Computed values

According to detailed balance with unit sticking on optB88-vdW//rev-vdW-DF2, adsorbed BH₂Cl on W(110) (remark: the same calculation in rev-vdW-DF2 missed its lab check on binding energies) has a log10(kd/s⁻¹) for desorption at 200 °C of -10.9, a log10(kd/s⁻¹) for desorption at 300 °C of -6.0 and a log10(kd/s⁻¹) for desorption at 400 °C of -2.6.